Calculated properties

formula, symmetry, theory, result
YFeAl, Imma, r²SCAN, stiffness matrix element C44 64.7 GPa; stiffness matrix element C55 45.6 GPa; stiffness matrix element C66 52.4 GPa
cubic SrCa₃Sb₃, P2₁3, r2SCAN+rVV10, stiffness matrix element C11 78.8 GPa; stiffness matrix element C12 21.8 GPa; stiffness matrix element C44 15.2 GPa
orthorhombic Au₂Ga, Cmc2₁, r²SCAN, stiffness matrix element C11 122 GPa; stiffness matrix element C12 101 GPa; stiffness matrix element C13 109 GPa; stiffness matrix element C22 175 GPa; stiffness matrix element C23 114 GPa; stiffness matrix element C33 203 GPa
rhombohedral NiAlTe, R3m, r2SCAN+rVV10, stiffness matrix element C11 163 GPa; stiffness matrix element C12 52.3 GPa; stiffness matrix element C13 11.3 GPa; stiffness matrix element C33 50.2 GPa; stiffness matrix element C44 11.7 GPa; stiffness matrix element C14 2.4 GPa
CaPdAl2, Cmcm, r²SCAN, stiffness matrix element C44 32.4 GPa; stiffness matrix element C55 67.2 GPa; stiffness matrix element C66 36.3 GPa
orthorhombic SrNi₂Ga₅, Immm, r²SCAN, stiffness matrix element C44 46.5 GPa; stiffness matrix element C55 46.8 GPa; stiffness matrix element C66 64.2 GPa
triclinic Ba₂Cu₂VF₁₂, P1̄, r2SCAN+U, stiffness matrix element C11 82.9 GPa; stiffness matrix element C12 45.6 GPa; stiffness matrix element C13 48.1 GPa; stiffness matrix element C22 83.0 GPa; stiffness matrix element C23 41.3 GPa; stiffness matrix element C33 82.8 GPa
CaLaCu3, Cmcm, r²SCAN, stiffness matrix element C44 18.5 GPa; stiffness matrix element C55 18.4 GPa; stiffness matrix element C66 16.0 GPa